Calculations on In substituting for Zn in La2Zn2AsSbO2 [P4mm] (1 in 8) with optB88-vdW (remark: doubtful: it includes the strain energy of another functional's geometry) yield a substitutional energy of 1.1 eV.
Calculations on a sheet of zirconium sulfide ZrS2 with MS2 yield a VBM depth below vacuum of 6.8 eV.
With HSE06 hybrid DFT, we obtain for Cd2HgSTe2 [I-4m2] a calculated VBM–CBM gap of 0.8 eV.
Calculations on the niobium iron selenide NbFeSe2 [P2_1/c] with GAM yield a density of states within about 0.4 eV of the Fermi energy of 0.510 states/eV per atom, a spin polarisation in the vicinity of the Fermi level of -22.10 % and a largest atomic spin magnetic moment of 2.445 Bohr magnetons.
With r2SCAN+SOC, we obtain for neutral antisite Te on the Sn sublattice (TeSn) in magnesium copper tin telluride MgCu2SnTe4 [P-42m] (32 atoms per supercell, pure elements as reference) (remark: doubtful: it includes the strain energy of another functional's geometry) a defect formation enthalpy ΔHf of 1.5 eV.
Calculations on the lead zinc tin telluride Pb2ZnSnTe4 [P4/mmm] with r2SCAN meta-GGA yield a calculated VBM–CBM gap of 0.0 eV.
Calculations on the Mn-Fe-Co compound Mn2Fe5Co [P3m1] with MACE-MPA-0 (machine-learned potential) yield a bulk modulus of 184 GPa.
With optPBE-vdW, we obtain for the Ru-Pt-Al compound Ru2PtAl3 [Cmmm] (remark: doubtful: it includes the strain energy of another functional's geometry) an enthalpy of formation of -0.9 eV per atom.
Calculations on a neutral Zr vacancy (VZr) (site 3 of 3) in ordered Zr1.5Ti0.5NbN3 [P1] (24 atoms per supercell, pure elements as reference) with SevenNet-0 (machine-learned potential) yield a defect formation enthalpy ΔHf of 2.6 eV.
With r2SCAN meta-GGA, we obtain for Sc at the Zr position (ScZr) in zirconium ruthenium platinum silicide Zr2RuPt3Si4 [P-4m2] (1 of 8 replaced) a substitutional energy of 0.0 eV.
With r2SCAN meta-GGA, we obtain for Au at the Zn position (AuZn) (site 2 of 2) in magnesium rhodium zinc germanide MgRh4Zn2Ge [P4/mmm] (1 of 8 replaced) a substitutional energy of 1.3 eV.
With vdW-DF3-opt1, we obtain for a neutral N interstitial in YIrAsO [P4/nmm] (32-atom cell, from the pure elements) (remark: doubtful: it includes the strain energy of another functional's geometry) a defect formation enthalpy ΔHf of 1.1 eV.